Calculated properties

tetragonal Ba2O6PbRu [P4/mmm] | PBEsol (remark: doubtful) | density of states within about 0.2 eV of the Fermi level: 0.210 states/eV per atom | spin polarisation near the Fermi level: -38.04 %
rhombohedral C4Nb3Zr [R-3m], +1% biaxial strain in the (0001) plane | PBEsol | density of states within about 0.2 eV of the Fermi level: 0.332 states/eV per atom | energy relative to the unstrained cell: 3.828 meV/atom | mean in-plane stress, positive in tension: 5.598 GPa
orthorhombic CoMnNiPt [Pmmm] | revPBE | density of states within about 0.2 eV of the Fermi level: 1.081 states/eV per atom | spin polarisation near the Fermi level: 31.72 % | largest spin moment on one atom: 2.914 μB
Ta2NbCrN4 [P3m1], +3.6% biaxial strain in the (0001) plane | PBEsol (remark: doubtful) | density of states within about 0.2 eV of the Fermi level: 0.498 states/eV per atom
hexagonal Ir6NbW [P-6m2], +1% uniaxial strain along [0001] | PBEsol | density of states within about 0.2 eV of the Fermi level: 0.458 states/eV per atom | energy relative to the unstrained cell: 2.622 meV/atom | uniaxial stress, positive in tension: 6.077 GPa
MnFe2Ni3 [P4/mmm], +1% biaxial strain in the (001) plane, other dimensions held | PBEsol | density of states within about 0.2 eV of the Fermi level: 1.017 states/eV per atom | spin polarisation near the Fermi level: 22.62 % | largest spin moment on one atom: 2.543 μB | energy relative to the unstrained cell: 2.774 meV/atom | mean in-plane stress, positive in tension: 4.311 GPa
monoclinic CGeSi2 [Cm], at 16 GPa | PBE | density of states within about 0.2 eV of the Fermi level: 0.176 states/eV per atom
Cl2N2SbV, isolated sheet, +1.6% biaxial strain in its plane | PBEsol | density of states within about 0.2 eV of the Fermi level: 0.342 states/eV per atom | energy relative to the unstrained cell: 2.676 meV/atom | mean in-plane stress, positive in tension: 1.672 N/m
monoclinic GePdPt3Si3 [Pm], -1% biaxial strain in the (100) plane | PBEsol | density of states within about 0.2 eV of the Fermi level: 0.237 states/eV per atom | energy relative to the unstrained cell: 2.388 meV/atom | mean in-plane stress, positive in tension: -2.620 GPa
tetragonal AgLaMo2O6 [P4/mmm], at 8 GPa | PBE | density of states within about 0.2 eV of the Fermi level: 0.413 states/eV per atom
hexagonal ordered Si0.5Ge0.5 [P63/mmc] | GFN1-xTB (tight binding) | density of states within about 0.2 eV of the Fermi level: 0.494 states/eV per atom | mean Fermi velocity: 6.309 10⁵ m/s | energy relative to the P3m1 structure: 368.1 meV/atom
Pd [Fm-3m] | WC | density of states within about 0.2 eV of the Fermi level: 2.139 states/eV per atom | mean Fermi velocity: 2.956 10⁵ m/s
ZrTi2MoN4 [P4/mmm] | PBE | density of states within about 0.2 eV of the Fermi level: 0.506 states/eV per atom
monoclinic ClIn4O4P [C2/m] | PBE | density of states within about 0.2 eV of the Fermi level: 0.281 states/eV per atom
tetragonal K2MoO6Ti [P4/mmm], at 10 GPa | PBE | density of states within about 0.2 eV of the Fermi level: 0.091 states/eV per atom
trigonal PtRu4 [P-3m1], -1% biaxial strain in the (0001) plane | LAK | density of states within about 0.2 eV of the Fermi level: 0.867 states/eV per atom